Calculated properties

HSE06 gives the gallium monovacancy (V_Ga) in monoclinic gallium oxide (tetrahedral Ga site, charge -3) (remark: a lower structure may have been missed; this charge state may not be the stable one) a d(vac–O) for the 2 O atoms closest to the vacancy of 1.95 Å, a d(vacancy–O) for the 3rd closest O of 2.00 Å and a d(vac–O) for the 4th nearest O atom of 2.05 Å.
PBEsol gives the hafnium monovacancy (V_Hf) in monoclinic hafnium oxide (charge -4) (remark: a lower structure may have been missed; this charge state may not be the stable one) a shortest vacancy–O distance of 2.12 Å, a separation between the vacant lattice site and the 2nd closest neighboring oxygen atom of 2.16 Å, a d(vacancy–O) for the 3rd closest O of 2.31 Å, a d(vac–O) for the 4th nearest O atom of 2.35 Å, a d(vac–O) for the 5th nearest O atom of 2.39 Å and a d(vac–O) for the 6th nearest O atom of 2.41 Å.